Calculated properties

Task: estimate the r²SCAN result for cubic perovskite MoSrO$_3$.
Answer: mass per unit volume 6.07 g/cm^3, decomposition energy ΔE$_d$ (compound minus competing phases) -7 meV per atom, crystal binding energy relative to isolated atoms 5.83 eV per atom and total density of states (TDOS) at E$_F$ 0.28 per eV per atom
When it is measured, the density is 6.127 g/cm³ (cubic perovskite, theoretical density).